Computed values

amorphous InGaZnO$_4$ cooled from the melt at 3 K/ps, H atom (of a hydroxyl; nearest O at 1.004 and 1.67 Å; its O has Ga at 1.84 Å (which has 4 O), In at 2.12 Å (5 O)) at interstitial H (charge +1; as a hydroxyl; nearest metals Ga at 2.4 Å, In at 2.6 Å, Zn at 2.7 Å, Zn at 2.7 Å and Ga at 2.9 Å) by HSE06 on r²SCAN geometries (remark: such values missed their lab check, which had only other elements; a learned potential made the glass) => ²H QCC (C_Q) 0.185 MHz, quadrupolar asymmetry parameter η$_Q$ 0.11